Simulation summary

NbRhPtPd (I-4m2)
functional: optB86b-vdW
E_f: -0.5 eV per atom

SrNi2Ga2 (Fddd)
functional: r²SCAN+rVV10
E_f: -0.4 eV per atom

CuIn6Sb2 (P-62m)
functional: BEEF-vdW
remark: doubtful: it includes the strain energy of another functional's geometry
E_f: 0.1 eV per atom

sodium tin tribromide (NaSnBr3) (Cmc21)
functional: rVV10
E_f: -1.3 eV per atom

HfZr3P3O (Immm)
functional: MACE-MPA-0 (machine-learned potential)
E_f: -1.5 eV per atom

ZrPdSb (Pnma)
functional: r2SCAN
E_f: -0.8 eV per atom

CdSnHg2Se4 (Pmn21)
functional: r²SCAN+SOC
remark: doubtful: it includes the strain energy of another functional's geometry
E_f: -0.3 eV per atom

BaCo2Si2 (I4/mmm)
functional: PBEsol
E_f: -0.5 eV per atom

stibnite antimony(III) sulfide
functional: r²SCAN+D3(BJ)
E_f: -0.4 eV per atom
expt.: formation enthalpy = -36 kcal/mol (298 K)

ZnSnBiSb (Cc)
functional: AM05
E_f: 0.1 eV per atom

CdPb3S4 (Pm-3m)
functional: r2SCAN
remark: doubtful: it includes the strain energy of another functional's geometry
E_f: -0.7 eV per atom

ZrW2MoSe5S3 (Pm)
functional: LDA
remark: doubtful: it includes the strain energy of another functional's geometry
E_f: -0.8 eV per atom

NaTaOCl4 (C2/m), nanosheet, number of layers: 1
functional: LDA
remark: doubtful: it includes the strain energy of another functional's geometry
E_f: -2.0 eV per atom

vacancy-ordered double perovskite rubidium hexabromostannate(IV) (Fm-3m)
functional: PBEsol
E_f: -1.4 eV per atom

Ta4NbC4 (I4/m)
functional: rMS-RPBEl
remark: doubtful: it includes the strain energy of another functional's geometry
E_f: -0.6 eV per atom

indium sulphide (In2S3) (R-3c)
functional: r²SCAN+D4
E_f: -0.8 eV per atom
expt.: In2S3 (I41/amd): formation enthalpy = -355.8 kJ/mol, or -0.7375 eV/atom (298 K)

MnAlSi (P4/nmm)
functional: MACE-MPA-0 (machine-learned potential)
E_f: -0.3 eV per atom

Tl2TeCl4Br2 (I4/m)
functional: PET-OMat-S (machine-learned potential)
E_f: -0.9 eV per atom

MgCdHg3O5 (Cm)
functional: r2SCAN
E_f: -1.0 eV per atom

SrPd2As4 (I4/mmm)
functional: r²SCAN+SOC
E_f: -0.5 eV per atom

ordered GaAs0.8Sb0.2 (I-4)
functional: PET-OMat-S+D3(BJ) (machine-learned potential)
E_f: -0.2 eV per atom

URuSn (P-62m)
functional: PET-OMat-S (machine-learned potential)
E_f: -0.3 eV per atom

beta-dimagnesium diphosphate (C2/m)
functional: LDA
remark: doubtful: it includes the strain energy of another functional's geometry
E_f: -2.8 eV per atom

PdRuF6 (R-3)
functional: SevenNet-l3i5 (machine-learned potential)
E_f: -1.6 eV per atom

Sn3CuAg2 (R-3c)
functional: r2SCAN
E_f: 0.1 eV per atom

HgGaSbTe (R3m)
functional: HSE06
remark: doubtful: it includes the strain energy of another functional's geometry
E_f: -0.3 eV per atom

IrPTe (P213)
functional: LDA
remark: doubtful: it includes the strain energy of another functional's geometry
E_f: -0.6 eV per atom

Ca2NbN3 (Cmc21)
functional: HSE06
E_f: -1.2 eV per atom

Sb3AsSe8 (Cm)
functional: r²SCAN+D3(BJ)
E_f: -0.2 eV per atom

ordered GaTe0.5S0.5 (C2/m), nanosheet, number of layers: 1
functional: PET-OMAD-S+D3(BJ) (machine-learned potential)
E_f: -0.4 eV per atom

ordered OsSi0.75Ge0.25 (R3)
functional: TM
E_f: -0.3 eV per atom

TaMoS4 (Pmma), nanosheet, number of layers: 1
functional: HSE06+D3(BJ)
remark: doubtful: it includes the strain energy of another functional's geometry
E_f: -1.0 eV per atom